CuAu-ordered InGaP2 in P-4m2 by GFN1-xTB (tight binding) => energy of mixing from InP and GaP in the F-43m structure -126 meV/atom
ordered In$_{0.75}$Ga$_{0.25}$P in No. 215 by WC (remark: doubtful: it includes the strain energy of another functional's geometry) => energy of mixing from InP and GaP in the F-43m structure 16.12 meV/atom
luzonite-type In$_{0.25}$Ga$_{0.75}$P by GFN1-xTB (tight binding) => energy of mixing from InP and GaP in the F-43m structure -98.56 meV/atom